Simulation summary

## polar o-phase (Pca21) HfO2 (010) film with 6 layers of metal ions and vacuum on both sides, polar axis c, with 2 × (O replaced by 2 F) on each face per 26 Å² cell
r2SCAN on r2SCAN+rVV10 geometries results
remark: not checked against measurements
surface energy (mean of both faces, relative to the crystal and free HF and H2O at 0 K): -1.19 J/m²
energy relative to the bulk monoclinic (P21/c) phase and free HF and H2O at 0 K: -265.2 meV per cation
energy of the crystal that it was cut from relative to the bulk monoclinic (P21/c) phase: 61.7 meV per cation
energy change from the bare film (per O replaced by 2 F, taking up HF and giving off H2O, negative if favorable): -2.690 eV
magnitude of the difference between its faces' vacuum levels: 0.00 eV